First-principles data

| Formula | Space group | Case | Theory | Remark | Result |
|---|---|---|---|---|---|
| AgCl6Cs2La | Fm-3m, #225 | - | PBEsol+D3(BJ) | doubtful: it includes the strain energy of another functional's geometry | formation enthalpy -2.0 eV per atom |
| CLi | Immm, #71 | - | DFT (PBEsol) | - | hole conductivity effective mass (directional harmonic mean) 1.795 m₀ |
| Co2MnPd2 | R3m, #160 | -1.2% biaxial strain in the (0001) plane | DFT (PBEsol) | - | length of lattice vector a 2.636 Å; c-axis lattice parameter 31.43 Å; density ρ 10.15 g/cm^3; mean nearest-neighbor separation 2.510 Å; minimum first-shell coordination distance d_min of Co 2.406 Å; distance from cobalt to the furthest atom in its first coordination sphere 2.636 Å |
| Ge3Si2Sn | Imm2, #44 | -2% uniaxial strain along [010] | GFN1-xTB (tight binding) | - | lowest q = 0 optical phonon frequency ν_opt (minus sign if imaginary) 49.78 cm-1 |